PBE+D3(BJ) run on HfPtS4 (P2/m), +1.6% biaxial strain in the (100) plane finished: theoretical direct band gap = 0.938 eV
PET-OMat-S (machine-learned potential) run on Bi2Se2Te, two-dimensional (2D) nanosheet, in-plane ε_xx = ε_yy = +0.75% finished: elastic strain energy = 0.718 meV/atom, mean in-plane 2D stress (positive = tensile) = 0.460 N/m
GW (G0W0 from PBE) run on TiRuO3 (No. 148) finished: theoretical electronic band gap = 0.87 eV
r²SCAN run on KLaSn2O6 (P4/mmm) finished: Hill-averaged shear modulus G_H = 95.12 GPa, Hill Young's modulus E_H = 240.0 GPa, ν_H = 0.262, polycrystalline longitudinal elastic wave velocity v_l = 6.812 km s⁻¹, aggregate shear-wave velocity V_S = 3.871 km s⁻¹
PET-OMat-S (machine-learned potential) run on FeCo9 (No. 38), -2% uniaxial deformation along [010] finished: elastic strain energy = 3.499 meV/atom, stress along the uniaxial loading direction (positive for tension) = -5.347 GPa
TPSS run on Sr2TiSnO6 (No. 123) (remark: doubtful: it includes the strain energy of another functional's geometry) finished: heat of formation = -2.73 eV/atom
PBE run on MgZn3Cd2O6 (No. 8), -1% (100) biaxial strain finished: largest Cd–ligand distance in the first coordination shell = 2.232 angstrom, relative change in the (100) interplanar spacing = 1.166 %
PBEsol run on Fe2GaP (P21) finished: heat of formation = -0.40 eV/atom
SevenNet-0 (machine-learned potential) run on LaRu2Ge2 (No. 139) finished: volume = 19.2 Å³/atom
PET-OMat-S (machine-learned potential) run on NaGe5 (No. 113) finished: bulk modulus K = 46 GPa
PBEsol run on TaRu6N7 (No. 148) finished: density = 10.60 g cm⁻³, nearest-neighbor distance averaged over all atoms = 2.023 angstrom, lattice parameter along the a axis = 7.416 angstrom, c = 8.739 angstrom, mean distance between the ruthenium site and the 6 closest atoms = 2.187 angstrom
PBEsol run on Cs4HgP2 (R-3m) finished: elastic stiffness coefficient c13 = 7.01 GPa, elastic stiffness coefficient c33 = 32.59 GPa, elastic stiffness coefficient c44 = 4.61 GPa, ν_H = 0.305, polycrystalline longitudinal elastic wave velocity v_l = 2.290 km s⁻¹, aggregate shear-wave velocity V_S = 1.214 km s⁻¹